Computed values

crystal & symmetry & observed & theory & remark & bulk modulus [GPa] \\
\hline
TiVSi$_4$ & F222 & - & PET-OMat-S (machine-learned potential) & - & 157 \\
PdSeS & Pca2$_1$ & - & PET-MAD-S 1.6 (machine-learned potential) & doubtful: it relaxed to a cell whose proportions differ from the given one's by over 8% & 31 \\
YSc$_2$N$_3$ & C2/m & - & PET-OMat-S (machine-learned potential) & - & 173 \\
ordered In$_{0.6}$Ga$_{0.4}$P$_{0.2}$As$_{0.8}$ & Imm2 & - & PET-OMAD-S (machine-learned potential) & - & 59 \\
Ga$_3$BP$_4$ & P$\bar{4}$3m & - & PBEsol & - & 99 \\
ordered Ga$_{0.5}$Al$_{0.5}$Sb$_{0.25}$As$_{0.75}$ & Pm & - & PET-OMAD-S (machine-learned potential) & - & 61 \\
Al$_6$Ga$_2$P$_7$N & Cm & - & PET-MAD-S 1.6+D3(BJ) (machine-learned potential) & - & 92 \\
NaCu4SO3 & P3m1 & - & MACE-MPA-0 (machine-learned potential) & - & 67 \\
monoclinic AlNbO$_4$ & - & - & PBEsol & - & 185 \\
HfWN$_2$ & P$\bar{6}$m2 & - & PET-OMat-S (machine-learned potential) & - & 307 \\
InAs & - & bulk modulus 57.94 GPa & GFN1-xTB (tight binding) & - & 53 \\
Ca$_6$SiCO$_2$ & Fm$\bar{3}$m & - & PBE & - & 62 \\
MgZnCd$_4$O$_6$ & Cm & - & SevenNet-0 (machine-learned potential) & - & 102 \\
Al$_{4}$GaInAs$_{6}$ & C222, No. 21 & - & PBEsol & - & 69 \\
ordered InAl$_{0.5}$Ga$_{0.5}$ZnO$_4$ & R3m & - & MACE-MPA-0+D3(BJ) (machine-learned potential) & - & 162 \\
NbMoAl$_{10}$ & R$\bar{3}$ & - & PET-OMat-S (machine-learned potential) & - & 105 \\
AlInGa2Zn2O8 & C2/m & - & MACE-MPA-0+D3(BJ) (machine-learned potential) & - & 170 \\
ordered Si$_{0.25}$Ge$_{0.75}$ & P$\bar{4}$m2 & - & Tersoff (force field) & - & 81 \\
TiNbGe$_2$Si$_2$ & C2 & - & PET-OMat-S (machine-learned potential) & - & 140 \\
Al & - & bulk modulus 75 GPa (adiabatic) & PBEsol & - & 82 \\
rock-salt NaCl & Fm-3m & bulk modulus 25 GPa (halite) & TPSS & - & 21 \\
Mg2ZnCdCl8 & P-1 & - & LDA & - & 29 \\
Fe2PdCo3Ni3 & P31m & - & PET-OMat-S (machine-learned potential) & - & 196 \\
PdPtS$_2$ & I4$_1$22 & - & r2SCAN & - & 127 \\